formula, symmetry, case, method, remark, result
trigonal Pu₂O₃ (plutonium oxide), P-3m1, -, r2SCAN+SOC, doubtful, electronic DOS in a window of about ±0.2 eV centered on the Fermi energy 0.979 states/eV per atom
rhombohedral LiMgPt₃Si (lithium magnesium platinum silicide), R3m, -, HSE, -, electronic DOS in a window of about ±0.2 eV centered on the Fermi energy 0.251 states/eV per atom
tetragonal intermetallic CoAu₂Ni₂, I4mm, lattice parameters set to CoPd₂Ni₂ values, GGA-PBEsol, -, electronic DOS in a window of about ±0.2 eV centered on the Fermi energy 0.958 states/eV per atom; spin polarisation near the Fermi level -57.21 %; maximum local spin moment 1.714 μ_B
cubic intermetallic IrSn₂, Fm-3m, "(001)-plane biaxial strain: +1.6%, cell clamped out of plane", LAK, -, electronic DOS in a window of about ±0.2 eV centered on the Fermi energy 0.403 states/eV per atom; ⟨v_F⟩ 8.030 10⁵ m/s
tetragonal intermetallic Ir₄Zn₅, I4/mmm, -, r²SCAN, -, electronic DOS in a window of about ±0.2 eV centered on the Fermi energy 0.725 states/eV per atom
hexagonal Hf₄AlC₂As, P-6m2, -, rMS-RPBEl, -, electronic DOS in a window of about ±0.2 eV centered on the Fermi energy 0.416 states/eV per atom
tetragonal Ca₂AuCu₄As₃ (calcium gold copper arsenide), P-4m2, "biaxial ε_∥ = +1.2%, (001) plane", GGA-PBEsol, -, electronic DOS in a window of about ±0.2 eV centered on the Fermi energy 0.335 states/eV per atom; direction-averaged in-plane stress σ_ip (positive for tension) 1.245 GPa
rhombohedral intermetallic Mn₂Co₃, R-3m, -, r²SCAN, -, electronic DOS in a window of about ±0.2 eV centered on the Fermi energy 0.446 states/eV per atom; spin polarisation near the Fermi level -28.55 %; maximum local spin moment 3.488 μ_B
hexagonal Ta₆GaSi (tantalum gallium silicide), P-6m2, -, HSE, -, electronic DOS in a window of about ±0.2 eV centered on the Fermi energy 0.729 states/eV per atom
tetragonal Sc₄Sb₂PTe, P4/mmm, -, r²SCAN, -, electronic DOS in a window of about ±0.2 eV centered on the Fermi energy 0.263 states/eV per atom
triclinic PdGaF₆ (palladium gallium fluoride), P-1, -, GGA-PBEsol, -, electronic DOS in a window of about ±0.2 eV centered on the Fermi energy 0.599 states/eV per atom
hexagonal Ba₂PtCuSb₂ (barium platinum copper antimonide), P-6m2, -, r²SCAN, -, electronic DOS in a window of about ±0.2 eV centered on the Fermi energy 0.414 states/eV per atom
orthorhombic intermetallic Cu₅Ga, Cmmm, -, GGA-PBEsol, -, electronic DOS in a window of about ±0.2 eV centered on the Fermi energy 0.323 states/eV per atom; Voigt–Reuss–Hill shear modulus 48.56 GPa; Young's modulus (Voigt–Reuss–Hill average) 132.0 GPa; Poisson's ratio from the Hill-averaged bulk and shear moduli 0.360; longitudinal sound velocity v_l (polycrystalline) 4.936 km/s; transverse wave speed c_T in a polycrystalline solid 2.311 km/s
orthorhombic intermetallic Zr₄Ti₂NbBi, Amm2, -, SOGGA11, -, electronic DOS in a window of about ±0.2 eV centered on the Fermi energy 1.120 states/eV per atom
tetragonal intermetallic AuNi₂In₂, I4mm, -, LDA, -, electronic DOS in a window of about ±0.2 eV centered on the Fermi energy 0.877 states/eV per atom
orthorhombic In₄NAs₃, Pmm2, -, TPSS, -, electronic DOS in a window of about ±0.2 eV centered on the Fermi energy 0.042 states/eV per atom
cubic intermetallic RhCu₇, Fm-3m, "biaxial ε_∥ = -2%, (001) plane", r²SCAN, -, electronic DOS in a window of about ±0.2 eV centered on the Fermi energy 0.416 states/eV per atom; E_strained − E_unstrained 4.775 meV/atom; direction-averaged in-plane stress σ_ip (positive for tension) -3.514 GPa
trigonal Zn₃Sb₂ (zinc antimonide), P-3m1, -, OFR2, -, electronic DOS in a window of about ±0.2 eV centered on the Fermi energy 0.307 states/eV per atom
trigonal intermetallic CuInNiSn₂, P3m1, -, SG4, -, electronic DOS in a window of about ±0.2 eV centered on the Fermi energy 0.400 states/eV per atom
rhombohedral TaSn₂S₆ (tantalum tin sulfide), R-3, sheared by +1.5% between the [11-20] and [0001] axes, HSE12s, -, electronic DOS in a window of about ±0.2 eV centered on the Fermi energy 0.193 states/eV per atom
monoclinic ordered RuGe₀.₄Si₀.₆, P2/m, lattice parameters set to Co₅Ge₂Si₃ values, r2SCAN+rVV10, -, electronic DOS in a window of about ±0.2 eV centered on the Fermi energy 0.197 states/eV per atom
A15 V₃Ge, -, sheared by +5.4% between the [110] and [001] axes, rMS-RPBEl, -, electronic DOS in a window of about ±0.2 eV centered on the Fermi energy 1.324 states/eV per atom
trigonal Eu₂H₃F, P-3m1, -, WC, -, electronic DOS in a window of about ±0.2 eV centered on the Fermi energy 0.128 states/eV per atom; spin polarisation near the Fermi level 99.59 %; maximum local spin moment 6.803 μ_B
Sc2Cu4SiGeC2, Amm2, -, GGA-PBEsol, -, electronic DOS in a window of about ±0.2 eV centered on the Fermi energy 0.418 states/eV per atom
tetragonal intermetallic Ti₅Mo₄Ni, P4/mmm, -, r2SCAN+rVV10, -, electronic DOS in a window of about ±0.2 eV centered on the Fermi energy 1.240 states/eV per atom
trigonal CV₂, P-3m1, -, LDA, -, electronic DOS in a window of about ±0.2 eV centered on the Fermi energy 0.597 states/eV per atom; ⟨v_F⟩ 2.088 10⁵ m/s
Pt2Ni3Al5, C2/m, +1.5% biaxial strain in the (001) plane, optB88-vdW, -, electronic DOS in a window of about ±0.2 eV centered on the Fermi energy 0.382 states/eV per atom
A15 Nb3Sn, Pm-3n, -1% biaxial strain in the (110) plane, GGA-PBEsol, "doubtful: the cells may differ in a second way, such as a distortion that only some of them made, so their differences needn't come from the stated change", electronic DOS in a window of about ±0.2 eV centered on the Fermi energy 1.341 states/eV per atom
monoclinic FeAg₂CuO₄ (iron silver copper oxide), P2/m, -, TASK, -, electronic DOS in a window of about ±0.2 eV centered on the Fermi energy 0.568 states/eV per atom; spin polarisation near the Fermi level 21.25 %; maximum local spin moment 3.790 μ_B
monoclinic Pb₂HgSnTeSe₃, Pm, at a pressure of 6 GPa, r²SCAN, -, electronic DOS in a window of about ±0.2 eV centered on the Fermi energy 0.163 states/eV per atom
rock-salt GaTe, Fm-3m, at 2 GPa, HSE, -, electronic DOS in a window of about ±0.2 eV centered on the Fermi energy 0.369 states/eV per atom; ⟨v_F⟩ 12.18 10⁵ m/s
orthorhombic Si₂C₃, Imma, lattice parameters set to Ge₂C₃ values, rVV10, -, electronic DOS in a window of about ±0.2 eV centered on the Fermi energy 0.293 states/eV per atom